GeSi₂ (No. 156) by GGA-PBEsol -> computed lowest direct bandgap 1.166 eV
Cs4SnPb3Br12 (Im-3m) by DFT-LDA -> computed lowest direct bandgap 1.151 eV
ordered WSe₁.₅S₀.₅, two-dimensional (2D) nanosheet by WC -> computed lowest direct bandgap 1.579 eV
GeSi5N8 (Pm), +2% uniaxial strain along [010] by HSE06@PBE -> computed lowest direct bandgap 5.442 eV